crystal	symmetry	system	theory	remark	E_f [eV atom⁻¹]
orthorhombic PtNb3Ta2	Cmmm	-	PBEsol	-	-0.2
tetragonal Ga2Pt5Sc	I4/mmm	-	r2SCAN	-	-0.9
trigonal MgCa2O3	P-3m1	-	HSE06	-	-2.9
CrHfF6	I4/mmm	spins ferromagnetic	HSE06	doubtful: it includes the strain energy of another functional's geometry	-3.6
monoclinic In2Sc2SeS5	Cm	-	rev-vdW-DF2	-	-1.3
monoclinic Al5Cu3IrRu	Cm	-	PBEsol	-	-0.4
monoclinic KTe3	C2/m	-	LDA	doubtful: it includes the strain energy of another functional's geometry	-0.4
orthorhombic Al8Cu3Ru	C222	-	PBEsol	-	-0.2